Simulation summary

Compound; Case; Theory; Remark; Result
gaseous SbOBr; name: bromooxoantimony; G0W0@ωB97X-D3(BJ)//ωB97X-D3(BJ); -; negative of the energy of occupied level 1 relative to vacuum, counted from the highest, degenerate levels grouped 10.2 eV
gaseous SnHMe3; name: hydridotrimethyltin; G0W0@ωB97X-D3(BJ)//ωB97X-D3(BJ); -; negative of the energy of occupied level 1 relative to vacuum, counted from the highest, degenerate levels grouped 10.2 eV
gaseous TaEtCl3; name: trichloro(ethyl)tantalum; G0W0@ωB97X-D3(BJ)//ωB97X-D3(BJ); not checked against measurements; "negative of the energy of occupied level 1 relative to vacuum, counted from the highest, degenerate levels grouped 7.1 eV; negative of the energy of occupied level 2 relative to vacuum, counted from the highest, degenerate levels grouped 10.4 eV; negative of the energy of occupied level 3 relative to vacuum, counted from the highest, degenerate levels grouped 11.8 eV; negative of the energy of occupied level 4 relative to vacuum, counted from the highest, degenerate levels grouped 12.2 eV; negative of the energy of occupied level 5 relative to vacuum, counted from the highest, degenerate levels grouped 12.5 eV; negative of the energy of occupied level 6 relative to vacuum, counted from the highest, degenerate levels grouped 12.9 eV"
gaseous MoO2EtCl; name: chloro(ethyl)dioxomolybdenum; G0W0@ωB97X-D3(BJ)//ωB97X-D3(BJ); not checked against measurements; "negative of the energy of occupied level 1 relative to vacuum, counted from the highest, degenerate levels grouped 10.8 eV; negative of the energy of occupied level 2 relative to vacuum, counted from the highest, degenerate levels grouped 11.7 eV; negative of the energy of occupied level 3 relative to vacuum, counted from the highest, degenerate levels grouped 12.1 eV; negative of the energy of occupied level 4 relative to vacuum, counted from the highest, degenerate levels grouped 12.7 eV; negative of the energy of occupied level 5 relative to vacuum, counted from the highest, degenerate levels grouped 13.4 eV; negative of the energy of occupied level 6 relative to vacuum, counted from the highest, degenerate levels grouped 13.4 eV"
gaseous Nb(OEt); name: ethoxoniobium; G0W0@ωB97X-D3(BJ)//ωB97X-D3(BJ); not checked against measurements; "negative of the energy of occupied level 1 relative to vacuum, counted from the highest, degenerate levels grouped 6.7 eV; negative of the energy of occupied level 2 relative to vacuum, counted from the highest, degenerate levels grouped 6.8 eV; negative of the energy of occupied level 3 relative to vacuum, counted from the highest, degenerate levels grouped 7.1 eV; negative of the energy of occupied level 4 relative to vacuum, counted from the highest, degenerate levels grouped 10.6 eV; negative of the energy of occupied level 5 relative to vacuum, counted from the highest, degenerate levels grouped 10.8 eV; negative of the energy of occupied level 6 relative to vacuum, counted from the highest, degenerate levels grouped 13.4 eV"
gaseous WOF2; name: difluorooxotungsten; G0W0@ωB97X-D3(BJ)//ωB97X-D3(BJ); not checked against measurements; "negative of the energy of occupied level 1 relative to vacuum, counted from the highest, degenerate levels grouped 9.0 eV; negative of the energy of occupied level 2 relative to vacuum, counted from the highest, degenerate levels grouped 13.6 eV; negative of the energy of occupied level 3 relative to vacuum, counted from the highest, degenerate levels grouped 14.0 eV; negative of the energy of occupied level 4 relative to vacuum, counted from the highest, degenerate levels grouped 14.2 eV; negative of the energy of occupied level 5 relative to vacuum, counted from the highest, degenerate levels grouped 16.3 eV; negative of the energy of occupied level 6 relative to vacuum, counted from the highest, degenerate levels grouped 16.7 eV"
gaseous BCl2(OiPr); name: dichloro(isopropoxy)borane; G0W0@ωB97X-D3(BJ)//ωB97X-D3(BJ); -; "negative of the energy of occupied level 1 relative to vacuum, counted from the highest, degenerate levels grouped 11.5 eV; negative of the energy of occupied level 2 relative to vacuum, counted from the highest, degenerate levels grouped 11.6 eV; negative of the energy of occupied level 3 relative to vacuum, counted from the highest, degenerate levels grouped 12.0 eV; negative of the energy of occupied level 4 relative to vacuum, counted from the highest, degenerate levels grouped 12.2 eV; negative of the energy of occupied level 5 relative to vacuum, counted from the highest, degenerate levels grouped 12.4 eV; negative of the energy of occupied level 6 relative to vacuum, counted from the highest, degenerate levels grouped 13.1 eV"
gaseous W(NH3); name: amminetungsten; G0W0@ωB97X-D3(BJ)//ωB97X-D3(BJ); not checked against measurements; "negative of the energy of occupied level 1 relative to vacuum, counted from the highest, degenerate levels grouped 5.3 eV; negative of the energy of occupied level 2 relative to vacuum, counted from the highest, degenerate levels grouped 6.7 eV; negative of the energy of occupied level 3 relative to vacuum, counted from the highest, degenerate levels grouped 7.2 eV; negative of the energy of occupied level 4 relative to vacuum, counted from the highest, degenerate levels grouped 7.2 eV; negative of the energy of occupied level 5 relative to vacuum, counted from the highest, degenerate levels grouped 14.2 eV; negative of the energy of occupied level 6 relative to vacuum, counted from the highest, degenerate levels grouped 18.5 eV"
gaseous GeMe2(NMe2); name: (dimethylamido)dimethylgermanium; G0W0@ωB97X-D3(BJ)//ωB97X-D3(BJ); not checked against measurements; "negative of the energy of occupied level 1 relative to vacuum, counted from the highest, degenerate levels grouped 6.9 eV; negative of the energy of occupied level 2 relative to vacuum, counted from the highest, degenerate levels grouped 8.4 eV; negative of the energy of occupied level 3 relative to vacuum, counted from the highest, degenerate levels grouped 9.3 eV; negative of the energy of occupied level 4 relative to vacuum, counted from the highest, degenerate levels grouped 10.4 eV; negative of the energy of occupied level 5 relative to vacuum, counted from the highest, degenerate levels grouped 10.7 eV; negative of the energy of occupied level 6 relative to vacuum, counted from the highest, degenerate levels grouped 11.2 eV"
gaseous Ti(NHMe)4; name: tetrakis(methylamido)titanium; G0W0@ωB97X-D3(BJ)//ωB97X-D3(BJ); not checked against measurements; "negative of the energy of occupied level 1 relative to vacuum, counted from the highest, degenerate levels grouped 8.3 eV; negative of the energy of occupied level 2 relative to vacuum, counted from the highest, degenerate levels grouped 8.6 eV; negative of the energy of occupied level 3 relative to vacuum, counted from the highest, degenerate levels grouped 9.0 eV; negative of the energy of occupied level 4 relative to vacuum, counted from the highest, degenerate levels grouped 11.4 eV; negative of the energy of occupied level 5 relative to vacuum, counted from the highest, degenerate levels grouped 13.7 eV; negative of the energy of occupied level 6 relative to vacuum, counted from the highest, degenerate levels grouped 14.0 eV"
gaseous Mg(OH)(dmap); name: (1-dimethylamino-2-propoxo)(hydroxo)magnesium; G0W0@ωB97X-D3(BJ)//ωB97X-D3(BJ); -; negative of the energy of occupied level 1 relative to vacuum, counted from the highest, degenerate levels grouped 9.1 eV
gaseous PO(OH)2; name: dihydroxooxophosphorus; G0W0@ωB97X-D3(BJ)//ωB97X-D3(BJ); not checked against measurements; "negative of the energy of occupied level 1 relative to vacuum, counted from the highest, degenerate levels grouped 9.7 eV; negative of the energy of occupied level 2 relative to vacuum, counted from the highest, degenerate levels grouped 12.0 eV; negative of the energy of occupied level 3 relative to vacuum, counted from the highest, degenerate levels grouped 12.6 eV; negative of the energy of occupied level 4 relative to vacuum, counted from the highest, degenerate levels grouped 13.5 eV; negative of the energy of occupied level 5 relative to vacuum, counted from the highest, degenerate levels grouped 13.9 eV; negative of the energy of occupied level 6 relative to vacuum, counted from the highest, degenerate levels grouped 14.5 eV"
gaseous ZnMe(iPr); name: isopropyl(methyl)zinc; G0W0@ωB97X-D3(BJ)//ωB97X-D3(BJ); -; negative of the energy of occupied level 1 relative to vacuum, counted from the highest, degenerate levels grouped 8.8 eV
gaseous BMeBr; name: bromo(methyl)boron; G0W0@ωB97X-D3(BJ)//ωB97X-D3(BJ); not checked against measurements; "negative of the energy of occupied level 1 relative to vacuum, counted from the highest, degenerate levels grouped 8.2 eV; negative of the energy of occupied level 2 relative to vacuum, counted from the highest, degenerate levels grouped 11.2 eV; negative of the energy of occupied level 3 relative to vacuum, counted from the highest, degenerate levels grouped 11.6 eV; negative of the energy of occupied level 4 relative to vacuum, counted from the highest, degenerate levels grouped 11.6 eV; negative of the energy of occupied level 5 relative to vacuum, counted from the highest, degenerate levels grouped 12.9 eV; negative of the energy of occupied level 6 relative to vacuum, counted from the highest, degenerate levels grouped 13.3 eV"
gaseous PbH; name: lead monohydride; G0W0@ωB97X-D3(BJ)//ωB97X-D3(BJ); not checked against measurements; "negative of the energy of occupied level 1 relative to vacuum, counted from the highest, degenerate levels grouped 6.9 eV; negative of the energy of occupied level 2 relative to vacuum, counted from the highest, degenerate levels grouped 9.4 eV; negative of the energy of occupied level 3 relative to vacuum, counted from the highest, degenerate levels grouped 9.7 eV; negative of the energy of occupied level 4 relative to vacuum, counted from the highest, degenerate levels grouped 15.5 eV; negative of the energy of occupied level 5 relative to vacuum, counted from the highest, degenerate levels grouped 16.4 eV"
gaseous B(O)Me; name: methyloxoboron; G0W0@ωB97X-D3(BJ)//ωB97X-D3(BJ); -; "negative of the energy of occupied level 1 relative to vacuum, counted from the highest, degenerate levels grouped 12.8 eV; negative of the energy of occupied level 2 relative to vacuum, counted from the highest, degenerate levels grouped 14.3 eV; negative of the energy of occupied level 3 relative to vacuum, counted from the highest, degenerate levels grouped 15.5 eV; negative of the energy of occupied level 4 relative to vacuum, counted from the highest, degenerate levels grouped 15.8 eV"
gaseous SeMe(OtBu); name: (tert-butoxo)(methyl)selenium; G0W0@ωB97X-D3(BJ)//ωB97X-D3(BJ); -; "negative of the energy of occupied level 1 relative to vacuum, counted from the highest, degenerate levels grouped 8.3 eV; negative of the energy of occupied level 2 relative to vacuum, counted from the highest, degenerate levels grouped 9.9 eV; negative of the energy of occupied level 3 relative to vacuum, counted from the highest, degenerate levels grouped 11.1 eV; negative of the energy of occupied level 4 relative to vacuum, counted from the highest, degenerate levels grouped 12.0 eV; negative of the energy of occupied level 5 relative to vacuum, counted from the highest, degenerate levels grouped 12.8 eV; negative of the energy of occupied level 6 relative to vacuum, counted from the highest, degenerate levels grouped 13.2 eV"
gaseous Bi(NMe2); name: (dimethylamido)bismuth; G0W0@ωB97X-D3(BJ)//ωB97X-D3(BJ); "not checked against measurements; a ground state's spin is unsure"; "negative of the energy of occupied level 1 relative to vacuum, counted from the highest, degenerate levels grouped 7.0 eV; negative of the energy of occupied level 2 relative to vacuum, counted from the highest, degenerate levels grouped 8.0 eV; negative of the energy of occupied level 3 relative to vacuum, counted from the highest, degenerate levels grouped 8.1 eV; negative of the energy of occupied level 4 relative to vacuum, counted from the highest, degenerate levels grouped 9.1 eV; negative of the energy of occupied level 5 relative to vacuum, counted from the highest, degenerate levels grouped 10.7 eV; negative of the energy of occupied level 6 relative to vacuum, counted from the highest, degenerate levels grouped 11.1 eV"
gaseous MgCl(NHMe); name: chloro(methylamido)magnesium; G0W0@ωB97X-D3(BJ)//ωB97X-D3(BJ); -; negative of the energy of occupied level 1 relative to vacuum, counted from the highest, degenerate levels grouped 8.6 eV
gaseous Ti(NHMe)(OMe)3; name: trimethoxo(methylamido)titanium; G0W0@ωB97X-D3(BJ)//ωB97X-D3(BJ); not checked against measurements; "negative of the energy of occupied level 1 relative to vacuum, counted from the highest, degenerate levels grouped 8.8 eV; negative of the energy of occupied level 2 relative to vacuum, counted from the highest, degenerate levels grouped 9.9 eV; negative of the energy of occupied level 3 relative to vacuum, counted from the highest, degenerate levels grouped 10.4 eV; negative of the energy of occupied level 4 relative to vacuum, counted from the highest, degenerate levels grouped 10.6 eV; negative of the energy of occupied level 5 relative to vacuum, counted from the highest, degenerate levels grouped 10.9 eV; negative of the energy of occupied level 6 relative to vacuum, counted from the highest, degenerate levels grouped 11.1 eV"
gaseous SnOI; name: iodooxotin; G0W0@ωB97X-D3(BJ)//ωB97X-D3(BJ); not checked against measurements; "negative of the energy of occupied level 1 relative to vacuum, counted from the highest, degenerate levels grouped 9.6 eV; negative of the energy of occupied level 2 relative to vacuum, counted from the highest, degenerate levels grouped 9.7 eV; negative of the energy of occupied level 3 relative to vacuum, counted from the highest, degenerate levels grouped 10.0 eV; negative of the energy of occupied level 4 relative to vacuum, counted from the highest, degenerate levels grouped 10.1 eV; negative of the energy of occupied level 5 relative to vacuum, counted from the highest, degenerate levels grouped 10.3 eV; negative of the energy of occupied level 6 relative to vacuum, counted from the highest, degenerate levels grouped 11.3 eV"
gaseous Sn(SH)3; name: tris(sulfanyl)tin; G0W0@ωB97X-D3(BJ)//ωB97X-D3(BJ); not checked against measurements; "negative of the energy of occupied level 1 relative to vacuum, counted from the highest, degenerate levels grouped 8.3 eV; negative of the energy of occupied level 2 relative to vacuum, counted from the highest, degenerate levels grouped 9.8 eV; negative of the energy of occupied level 3 relative to vacuum, counted from the highest, degenerate levels grouped 10.0 eV; negative of the energy of occupied level 4 relative to vacuum, counted from the highest, degenerate levels grouped 10.3 eV; negative of the energy of occupied level 5 relative to vacuum, counted from the highest, degenerate levels grouped 10.7 eV; negative of the energy of occupied level 6 relative to vacuum, counted from the highest, degenerate levels grouped 11.1 eV"
gaseous Ta(OMe)3; name: trimethoxotantalum; G0W0@ωB97X-D3(BJ)//ωB97X-D3(BJ); not checked against measurements; "negative of the energy of occupied level 1 relative to vacuum, counted from the highest, degenerate levels grouped 5.6 eV; negative of the energy of occupied level 2 relative to vacuum, counted from the highest, degenerate levels grouped 10.8 eV; negative of the energy of occupied level 3 relative to vacuum, counted from the highest, degenerate levels grouped 11.4 eV; negative of the energy of occupied level 4 relative to vacuum, counted from the highest, degenerate levels grouped 15.5 eV; negative of the energy of occupied level 5 relative to vacuum, counted from the highest, degenerate levels grouped 15.6 eV; negative of the energy of occupied level 6 relative to vacuum, counted from the highest, degenerate levels grouped 16.0 eV"
gaseous Ni(CO)2(PF3); name: dicarbonyl(trifluorophosphine)nickel; G0W0@ωB97X-D3(BJ)//ωB97X-D3(BJ); not checked against measurements; "negative of the energy of occupied level 1 relative to vacuum, counted from the highest, degenerate levels grouped 8.5 eV; negative of the energy of occupied level 2 relative to vacuum, counted from the highest, degenerate levels grouped 8.6 eV; negative of the energy of occupied level 3 relative to vacuum, counted from the highest, degenerate levels grouped 8.9 eV; negative of the energy of occupied level 4 relative to vacuum, counted from the highest, degenerate levels grouped 13.1 eV; negative of the energy of occupied level 5 relative to vacuum, counted from the highest, degenerate levels grouped 15.1 eV; negative of the energy of occupied level 6 relative to vacuum, counted from the highest, degenerate levels grouped 15.9 eV"